Computed values

compound  system  method  remark  QCC C_Q for Zn-67 [MHz]
amorphous indium-zinc oxide (1:5 In:Zn)  Zn atom (bonded to 4 O; 2.74 Å from the defect) at interstitial H (charge -1; as a hydroxyl; nearest metals Zn at 2.4 Å, Zn at 2.5 Å, Zn at 2.7 Å, Zn at 2.8 Å and Zn at 2.8 Å)  HSE06 on r2SCAN geometries  such values missed their lab check; a learned potential made the glass; it may ionize in a larger cell; metals trap two of the electrons, and in HSE06 such forms are almost never as stable as charge +1  -26.3
amorphous gallium-zinc oxide (1:5 Ga:Zn)  Zn atom (bonded to 4 O; 3.14 Å from the defect) at interstitial H (charge -1; as a hydroxyl; nearest metals Zn at 2.4 Å, Zn at 2.5 Å, Zn at 2.6 Å, Zn at 2.6 Å and Zn at 2.8 Å)  HSE06 on r2SCAN geometries  such values missed their lab check; a learned potential made the glass; it may ionize in a larger cell; metals trap two of the electrons, and in HSE06 such forms are almost never as stable as charge +1; includes a lasting rearrangement of the glass; the sign means little, as η is near 1  -15.9
amorphous In-Zn oxide (In:Zn = 1:2)  Zn atom (bonded to 4 O and 1 H; to 4 O without the defect; 2.00 Å from the defect) at interstitial H (charge -1; as H on metal; nearest metals In at 1.9 Å, Zn at 2.0 Å, In at 2.2 Å, In at 3.2 Å and In at 3.2 Å)  HSE06 on r2SCAN geometries  such values missed their lab check; a learned potential made the glass; usually not the lowest form at this charge  -19.8